First-principles data

amorphous InGaZnO4 (cooled at 3 K/ps), O atom (bonded to 1 In, 1 Ga and 1 Zn at 1.82 to 2.05 Å), defect-free, quenched sample 8; HSE06 on r2SCAN geometries (remark: such values missed their lab check; a learned potential made the glass); ¹⁷O C_Q 5.85 MHz
a-In-Zn-O (cation ratio In:Zn = 1:1), O atom (neighbours In at 2.14 Å (which has 6 O), In at 2.16 Å (6 O), In at 2.17 Å (6 O); 3.02 Å from the defect) at interstitial H (charge -1; as H on metal; nearest metals Zn at 1.7 Å, In at 1.8 Å, In at 3.1 Å, Zn at 3.1 Å and In at 3.3 Å); r2SCAN (remark: such values missed their lab check; a learned potential made the glass; usually not the lowest form at this charge; includes a lasting rearrangement of the glass); ¹⁷O C_Q 3.57 MHz; EFG asymmetry parameter η 0.66